{"formula": "ordered Sc0.125Al0.875N", "sg": "Cm", "case": "chlorine at an interstitial site (Cl_i), ordered phase of the alloy", "xc": "r²SCAN", "remark": "the guest may have taken a host atom's site", "distance from the Cl atom to its nearest neighbour, Al (charge +2) [Å]": 2.29}
{"formula": "zinc-blende AlAs", "sg": "F-43m", "case": "Cl on As's site", "xc": "r²SCAN", "distance from the Cl atom to its nearest neighbour, Al (charge +2) [Å]": 2.59, "displacement of the Cl atom from the lattice site (charge +2) [Å]": 0.12, "distance from the Cl atom to its nearest neighbour, Al (charge 0) [Å]": 2.33, "displacement of the Cl atom from the lattice site (charge 0) [Å]": 0.97}
{"formula": "CuAu-I Ga0.5Al0.5As", "case": "substitutional chlorine on the arsenic site (Cl_As), ordered phase of the alloy", "xc": "HSE", "distance from the Cl atom to its nearest neighbour, Al (charge 0) [Å]": 2.31, "displacement of the Cl atom from the lattice site (charge 0) [Å]": 1.06}
{"formula": "MgAl2O4 spinel", "sg": "Fd-3m", "case": "interstitial Cl", "xc": "HSE", "remark": "the guest may have taken a host atom's site", "distance from the Cl atom to its nearest neighbour, Al (charge -1) [Å]": 2.30}
{"formula": "zinc-blende AlP", "sg": "F-43m", "case": "Cl on P's site", "xc": "HSE", "distance from the Cl atom to its nearest neighbour, Al (charge 0) [Å]": 2.48, "displacement of the Cl atom from the lattice site (charge 0) [Å]": 0.18}